DFT results

crystal, functional, remark, energy of reaction with all species adsorbed separately [eV]
MoCl₅* + SiH₃* → MoCl₄* + SiH₃Cl* over the Mo/Si-terminated (110) surface of the tetragonal polymorph of MoSi₂, rev-vdW-DF2, this method puts whole depositions too far uphill, -0.42
"elementary step SiI₃N(CH₃)₂* → SiI₂N(CH₃)₂* + I* on the Si-terminated ZrSi₂(021) surface, axes c < a < b", RPBE//rev-vdW-DF2, not checked against measurements, -1.30